Crystal  Space group  System  measured  Functional  Calculated band gap [eV]
monoclinic MgK2SiTeSe3  Cm, monoclinic  fixed MgTl2SiTeSe3 cell  -  r²SCANh  3.17
tetragonal CeRu2As2  I4/mmm, tetragonal  -1% equibiaxial strain in (001)  -  DFT (PBEsol)  0.00
orthorhombic Al5GaP5As  Pmm2, orthorhombic  under +4.5% shear between [001] and [010]  -  HSE06 hybrid DFT  1.88
InAl3N4  R3m  -  -  HSE06 hybrid DFT  2.45
orthorhombic SnGeSe2  Pmn21, orthorhombic  +0.5% uniaxial strain parallel to [100]  -  HSE06 hybrid DFT  1.05
cubic Cr6IrRh  Pm-3, cubic  -  -  v2-sregTM  0.00
tetragonal KMg4PAs2  P4/mmm, tetragonal  2 GPa  -  GLLB-SC  2.31
monoclinic tricalcium divanadate  C2, monoclinic  -  Ca3V2O8 (R3c): optical gap 3.5 eV (fundamental absorption boundary, optical absorption)  DFT (PBEsol)  3.43